Simulation summary

Formula, Theory, net Bader charge of the adsorbate [e], "ΔWF on adsorption, 1.29 nm² per adsorbate [eV]", Highest harmonic wavenumber of the adsorbate [cm⁻¹]
OH adsorbed on the Pt(111) surface, rev-vdW-DF2, -0.34, -0.14, 3514